First-principles data

- orthorhombic MoZn₂O₅ (Pna2₁, orthorhombic): r2SCAN meta-GGA net spin moment 0.00 Bohr magnetons per atom